First-principles data

[r2SCAN+U] SrLaCuSbO6 (space group No. 7): formation energy per atom = -2.44 eV/atom
[r2SCAN] CsPO3 (cesium metaphosphate) (space group No. 62): formation energy per atom = -2.44 eV/atom [experiment: CsPO3 (phase not stated): formation enthalpy = -296.7 kcal/mol (298 K)]
[r2SCAN+rVV10] C7H7NO2 (space group No. 4): formation energy per atom = -0.30 eV/atom
[r2SCAN+rVV10] Cs6PbBr8 (space group No. 148): formation energy per atom = -1.84 eV/atom
[r2SCAN] CaPt2In7 (space group No. 139): formation energy per atom = -0.54 eV/atom
[r2SCAN] Pd6Bi (space group R-3m): formation energy per atom = -0.13 eV/atom
[r2SCAN] NaPaF5 (space group No. 15): formation energy per atom = -3.79 eV/atom
[r2SCAN+rVV10] Cs3BeCl5 (space group No. 140): formation energy per atom = -2.22 eV/atom
[r2SCAN] CrU2N3 (space group No. 71): formation energy per atom = -1.36 eV/atom
[r2SCAN+rVV10] YSb3Te6 (space group P21/m): formation energy per atom = -0.48 eV/atom
[r2SCAN] Nb3Te2 (space group No. 11): formation energy per atom = -0.34 eV/atom
[r2SCAN] Rb2Cu(CO3)2 (space group C2/m): formation energy per atom = -1.59 eV/atom